Computed values

Compound; System; Functional; Remark; A_iso(75As) of the atom with the highest spin population, q = +2 [MHz]
a regular As-As bond with added H near the interface of Al2O3 on As-terminated In0.5Ga0.5As(001); 1.2 Å into the In0.5Ga0.5As from interface 1, the upper As-terminated (001) face of In0.5Ga0.5As against Al2O3; HSE06 hybrid DFT; "one site in one model; this method missed its lab check"; 101.5